tetragonal V2MoGe2 (P4/mbm, no. 127); HSEsol; volume per atom 14 Å³/atom